1. La4B6O15 in C2/c, no. 15: DFT-r2SCAN 2p-projected electron count per O site in the occupied bands 4.8, occupied O 2p band centre relative to the VBM -2.62 eV
2. lanthanum magnesium copper germanide (LaMgCu2Ge2) in P-3m1, no. 164: DFT-r2SCAN shear modulus 54.5 GPa, Young's modulus of elasticity 136 GPa, Poisson coefficient 0.25, density 6.53 g/cm³, incompressibility K 88.1 GPa, universal anisotropic index 0.66